formula; space group; functional; single-crystal elastic constant C44 [GPa]; single-crystal elastic constant C55 [GPa]; single-crystal elastic constant C66 [GPa]; single-crystal elastic constant C15 [GPa]; single-crystal elastic constant C25 [GPa]; single-crystal elastic constant C35 [GPa]
Ti3Te2Se2; C2/m, #12; DFT (r2SCAN); 41.9; 31.7; 52.8; -13.9; -0.9; 1.5